Computed values

## c-indium oxide, O vacancy next to an In vacancy, on the In site with 6 O neighbours at a mean 2.19 Å, net spin 1 μB at charge +2 and 0 μB at charge +1
HISS results
remark: one charge is never the lowest (negative U); such values missed their lab check
vertical photoionization energy for electron emission from charge state +1: 3.04 eV

## beta-Ga2O3 [C2/m], N on O's site next to interstitial H, on the O site with 3 Ga neighbours at a mean 1.87 Å, net spin 1 μB at charge +1 and 0 μB at charge 0, in a metastable form at charge +1
DD-r2SCAN results
remark: one charge is never the lowest (negative U); the host also self-traps holes; such values missed their lab check
vertical hole photoionization energy of the defect in charge state +1: 3.06 eV

## rutile titanium dioxide, Y substituting for Ti, net spin 1 μB at charge 0 and 0 μB at charge -1
DD-r2SCAN results
remark: depends on the cell's size; the host also self-traps holes; such values missed their lab check
vertical hole photoionization energy of the defect in charge state 0: 1.73 eV

## alpha-alumina, F substituting for O, net spin 1 μB at charge 0 and 0 μB at charge -1
DD-r2SCAN results
remark: one charge is never the lowest (negative U); it has rearranged away from the named sites; such values missed their lab check
vertical photoionization energy for electron emission from charge state -1: 4.67 eV
vertical transition energy for radiative hole capture, initial charge state -1: 5.48 eV